TM gives RuLaNaH6 (space group F-43m) an electron effective mass of 0.75 m_0. r2SCAN predicts that SnHf2 (space group I4/mmm) has an electronic DOS in a window of about ±0.2 eV centered on the Fermi energy of 0.456 states/eV per atom, an average Fermi velocity of 3.537 10⁵ m/s, a direction-averaged ωp of 2.785 eV, a ħω_p,ab of 2.369 eV, a Drude plasma energy ħω_p along the c axis of 3.471 eV and a bulk resistivity × MFP, directional mean of 33.38 10⁻¹⁶ Ω m². Stillinger-Weber (force field) predicts that HgCd2SeTe2 (space group Cm) ([001], [010] shear strain component = +3.38%) has a total energy per atom referenced to zero strain of 2.755 meV atom⁻¹ and a shearing stress (τ) of 0.817 GPa. M11 gives AlPS4 (space group I-4) (-3% biaxial strain in the (001) plane, other dimensions held) a calculated Eg^dir of 8.350 eV. HSE06+D3(BJ) predicts that TiHf2S5Se (space group Cm) has a formation energy per atom of -1.72 eV atom⁻¹. SevenNet-l3i5 (machine-learned potential) gives Co2ScB2 (space group Fddd) (remark: doubtful: it relaxed to a cell whose proportions differ from the given one's by over 8%) a lowest optical phonon frequency at Γ (imaginary shown as negative) of 73.55 cm⁻¹. PBEsol gives Sr2Pt2Sn (space group Immm) a lowest optical phonon frequency at Γ (imaginary shown as negative) of 76.37 cm⁻¹, an electron-phonon coupling constant λ of 0.467 and an electron mean free path (EMFP) at 300 K of 5.884 nm. LDA gives TaGe (space group P-6m2) a volume per atom of 16.3 A^3/atom. PBEsol predicts that NbTi3C4 (space group R-3m) has a volume per atom of 10.2 A^3/atom. r2SCAN gives Al4Ni3Nb (space group Pm) a mean distance between the nickel site and the 12 closest atoms of 2.673 Å. r2SCAN+D3(BJ)+SOC predicts that In3Cu6Nb2Ta (space group Cmmm) has a volume per atom of 15.3 A^3/atom. r2SCAN predicts that Cd5BeS4Se2 (space group Cm) has a hole effective mass mh* harmonically averaged over directions of 0.437 m_0. HSE12s predicts that FeCoPt2 (space group P4/mmm) has a total magnetic moment per atom of 1.69 μB per atom. LDA gives MoTa2 (space group P-3m1) an electronic DOS in a window of about ±0.2 eV centered on the Fermi energy of 0.957 states/eV per atom. HISS predicts that CuRb5O2Te (space group P4/mmm) (remark: without LO-TO splitting) has a maximum zone-center phonon frequency (no LO-TO splitting) of 635 cm⁻¹. MACE-MPA-0+D3(BJ) (machine-learned potential) predicts that Ca3GeO (space group Imma) has a lowest optical phonon frequency at Γ (imaginary shown as negative) of -32.33 cm⁻¹. PBEsol predicts that Mn2SnO4 (manganese orthostannate) (space group Cmmm) has an arithmetic mean of the Voigt and Reuss shear moduli of 43.01 GPa, a Young's modulus E in the Hill approximation of 114.2 GPa, a maximum site-projected spin moment of 4.236 Bohr magnetons, a Voigt-Reuss-Hill Poisson ratio ν_VRH of 0.328 and a longitudinal sound velocity vl (polycrystalline) of 5.468 km s⁻¹. When Mn2SnO4 (spinel, Fd-3m) is measured, the longitudinal speed of sound is 5.99 km/s (polycrystal). CHGNet 0.3.0 (machine-learned potential) gives In2AlP3 (space group P-3m1) (-1% biaxial strain in the (0001) plane) a volume per atom of 19.7 A^3/atom. PBEsol gives Li6Br2I3Cl (space group P1) a compression modulus of 19 GPa. TASK gives LiPbNO (space group R3m) a hole effective mass mh* harmonically averaged over directions of 1.293 m_0. MACE-MPA-0 (machine-learned potential) gives Al3RhRu3Mo (space group Amm2) (remark: without LO-TO splitting) a maximum zone-center phonon frequency (no LO-TO splitting) of 307 cm⁻¹. HSE06+D3(BJ) predicts that P2S (space group C2/m) has a volume per atom of 20.3 A^3/atom. PBEsol gives AgAlTe2 (silver aluminium telluride) (space group P-4m2) a θD^el of 187.2 K. r2SCAN+D3(BJ)-ATM gives LuSbO4 (space group C2/c) a hole effective mass mh* harmonically averaged over directions of 3.264 m_0.